Holes in Ca₃Ta₄O₁₂F₂ (R3̄m, #166) was studied in r2SCAN + SOC, where its Seebeck coefficient at 900 K (doping 1e+18 per cm³) equals 820 μV/K, its Seebeck coefficient at 900 K (doping 1e+19 per cm³) equals 621 μV/K, its Seebeck coefficient at 900 K (doping 1e+20 per cm³) equals 423 μV/K and its Seebeck coefficient at 900 K (doping 1e+21 per cm³) equals 223 μV/K.